DFT (r2SCAN) run on amorphous indium zinc oxide with an atomic In:Zn ratio of 1:1, In atom (bonded to 4 O; to 5 O without the defect; 1.94 Å from the defect) at an O vacancy (charge +2; the missing O was bonded to 1 In and 3 Zn; nearest metals In at 1.9 Å, Zn at 2.2 Å, Zn at 2.6 Å, Zn at 3.0 Å and Zn at 3.3 Å) (remark: not checked against measurements; a learned potential made the glass; includes a lasting rearrangement of the glass; without the cell's charged background, about 0.2 eV higher per unit of positive charge; with the core hole its sign may differ) finished: initial-state ΔBE(In 1s) vs. the In mean in the defect-free film = 0.61 eV, defect-induced initial-state shift in the In 1s binding energy of the same atom = 0.65 eV
DFT (r2SCAN) run on amorphous indium zinc oxide with an atomic In:Zn ratio of 2:1, In atom (neighbours O at 2.08, 2.14, 2.20, 2.28 and 2.30 Å; H at 1.91 Å; nearest metal Zn at 2.99 Å; 1.91 Å from the defect) at interstitial H (charge -1; as H on metal; nearest metals In at 1.9 Å, In at 2.0 Å, Zn at 2.9 Å, In at 3.1 Å and In at 3.1 Å) (remark: not checked against measurements; a learned potential made the glass; usually not the lowest form at this charge; without the cell's charged background, about 0.2 eV higher per unit of positive charge; with the core hole its sign may differ) finished: initial-state ΔBE(In 1s) vs. the In mean in the defect-free film = 0.01 eV, defect-induced initial-state shift in the In 1s binding energy of the same atom = 0.12 eV
DFT (r2SCAN) run on amorphous indium zinc oxide with an atomic In:Zn ratio of 5:1, In atom (bonded to 4 O and 1 H; to 5 O without the defect; 2.20 Å from the defect) at an O vacancy holding one H (charge +1; as H on metal; the missing O was bonded to 3 In; nearest metals In at 2.1 Å, In at 2.3 Å, In at 2.4 Å, Zn at 3.1 Å and In at 3.8 Å) (remark: not checked against measurements; a learned potential made the glass; without the cell's charged background, about 0.2 eV higher per unit of positive charge; with the core hole its sign may differ) finished: initial-state ΔBE(In 1s) vs. the In mean in the defect-free film = 0.58 eV, defect-induced initial-state shift in the In 1s binding energy of the same atom = 0.59 eV
DFT (r2SCAN) run on amorphous indium gallium oxide with an atomic In:Ga ratio of 1:1, In atom (bonded to 6 O; to 5 O without the defect; 2.47 Å from the defect) at interstitial H (charge -1; as a hydroxyl; nearest metals Ga at 2.4 Å, In at 2.5 Å, In at 2.6 Å, Ga at 3.1 Å and In at 3.2 Å) (remark: not checked against measurements; a learned potential made the glass; metals trap two of the electrons, and in HSE06 such forms are almost never as stable as charge +1; includes a lasting rearrangement of the glass; without the cell's charged background, about 0.2 eV higher per unit of positive charge; with the core hole its sign may differ) finished: initial-state ΔBE(In 1s) vs. the In mean in the defect-free film = 0.15 eV, defect-induced initial-state shift in the In 1s binding energy of the same atom = -0.14 eV
DFT (r2SCAN) run on amorphous 3:2:1 indium-gallium-zinc oxide, In atom (bonded to 4 O and 1 H; to 6 O without the defect; 1.94 Å from the defect) at an O vacancy holding two H (charge +2; as one H on metal and a hydroxyl; the missing O was bonded to 2 In and 1 Ga; nearest metals In at 2.0 Å, In at 2.1 Å, Ga at 2.8 Å, Ga at 3.0 Å and Ga at 3.4 Å) (remark: not checked against measurements; a learned potential made the glass; without the cell's charged background, about 0.2 eV higher per unit of positive charge; with the core hole its sign may differ) finished: initial-state ΔBE(In 1s) vs. the In mean in the defect-free film = 0.71 eV, defect-induced initial-state shift in the In 1s binding energy of the same atom = 0.62 eV
DFT (r2SCAN) run on amorphous In-Ga-Zn oxide (In:Ga:Zn = 2:1:3), In atom (bonded to 6 O; 2.49 Å from the defect) at interstitial H (charge +1; as a hydroxyl; nearest metals Ga at 2.4 Å, In at 2.5 Å, Zn at 2.6 Å, Zn at 2.7 Å and In at 3.2 Å) (remark: not checked against measurements; a learned potential made the glass; includes a lasting rearrangement of the glass; without the cell's charged background, about 0.2 eV higher per unit of positive charge; with the core hole its sign may differ) finished: initial-state ΔBE(In 1s) vs. the In mean in the defect-free film = 0.13 eV, defect-induced initial-state shift in the In 1s binding energy of the same atom = 0.00 eV
DFT (r2SCAN) run on amorphous InGaZnO4 of low density (4.75 g/cm³), In atom (bonded to 6 O; 3.69 Å from the defect) at an O vacancy (charge +2; the missing O was bonded to 3 In and 1 Ga; nearest metals In at 2.0 Å, In at 2.2 Å, Ga at 2.4 Å, In at 2.8 Å and Zn at 3.6 Å) (remark: not checked against measurements; a learned potential made the glass; includes a lasting rearrangement of the glass; without the cell's charged background, about 0.2 eV higher per unit of positive charge; with the core hole its sign may differ) finished: initial-state ΔBE(In 1s) vs. the In mean in the defect-free film = 0.41 eV, defect-induced initial-state shift in the In 1s binding energy of the same atom = 0.03 eV
DFT (r2SCAN) run on amorphous 4:1:1 indium-gallium-zinc oxide, In atom (bonded to 6 O; 3.70 Å from the defect) at interstitial H (charge -1; as H on metal; nearest metals Zn at 1.6 Å, In at 1.9 Å, Ga at 2.8 Å, In at 2.9 Å and Ga at 3.0 Å) (remark: not checked against measurements; a learned potential made the glass; usually not the lowest form at this charge; includes a lasting rearrangement of the glass; without the cell's charged background, about 0.2 eV higher per unit of positive charge; with the core hole its sign may differ) finished: initial-state ΔBE(In 1s) vs. the In mean in the defect-free film = 0.20 eV, defect-induced initial-state shift in the In 1s binding energy of the same atom = 0.14 eV
DFT (r2SCAN) run on amorphous In-Ga-Zn oxide (In:Ga:Zn = 4:2:3), In atom (bonded to 6 O; 3.83 Å from the defect) at an O vacancy with one H 3.4 Å away (charge -1; as H on metal; the missing O was bonded to 1 In, 1 Ga and 2 Zn; the metals nearest to the vacant site are In at 1.4 Å, In at 2.1 Å, In at 2.1 Å, Zn at 3.0 Å and Ga at 3.4 Å) (remark: not checked against measurements; a learned potential made the glass; metals trap two of the electrons, and in HSE06 such forms are almost never as stable as charge +1; without the cell's charged background, about 0.2 eV higher per unit of positive charge; with the core hole its sign may differ) finished: initial-state ΔBE(In 1s) vs. the In mean in the defect-free film = -0.18 eV, defect-induced initial-state shift in the In 1s binding energy of the same atom = -0.04 eV
DFT (r2SCAN) run on amorphous In-Ga oxide (In:Ga = 2:1), In atom (bonded to 6 O; 2.63 Å from the defect) at interstitial H (charge +1; as a hydroxyl; nearest metals In at 2.5 Å, Ga at 2.6 Å, In at 2.6 Å, Ga at 2.8 Å and In at 2.8 Å) (remark: not checked against measurements; a learned potential made the glass; without the cell's charged background, about 0.2 eV higher per unit of positive charge; with the core hole its sign may differ) finished: initial-state ΔBE(In 1s) vs. the In mean in the defect-free film = -0.23 eV, defect-induced initial-state shift in the In 1s binding energy of the same atom = 0.05 eV
DFT (r2SCAN) run on amorphous In2O3, In atom (bonded to 6 O; 2.83 Å from the defect) at interstitial H (charge -1; as a hydroxyl; nearest metals In at 2.6 Å, In at 2.7 Å, In at 2.8 Å, In at 2.8 Å and In at 2.9 Å) (remark: not checked against measurements; a learned potential made the glass; metals trap two of the electrons, and in HSE06 such forms are almost never as stable as charge +1; includes a lasting rearrangement of the glass; without the cell's charged background, about 0.2 eV higher per unit of positive charge; with the core hole its sign may differ) finished: initial-state ΔBE(In 1s) vs. the In mean in the defect-free film = 0.28 eV, defect-induced initial-state shift in the In 1s binding energy of the same atom = 0.16 eV
DFT (r2SCAN) run on amorphous In-Ga-Zn oxide (In:Ga:Zn = 3:1:1), In atom (neighbours O at 2.08, 2.12, 2.14, 2.15 and 2.22 Å; nearest metal Zn at 3.27 Å; 2.44 Å from the defect) at an O vacancy (charge +2; the missing O was bonded to 3 In; nearest metals In at 2.4 Å, In at 2.5 Å, In at 3.0 Å, Zn at 3.1 Å and In at 3.2 Å) (remark: not checked against measurements; a learned potential made the glass; without the cell's charged background, about 0.2 eV higher per unit of positive charge; with the core hole its sign may differ) finished: initial-state ΔBE(In 1s) vs. the In mean in the defect-free film = 0.39 eV, defect-induced initial-state shift in the In 1s binding energy of the same atom = 0.55 eV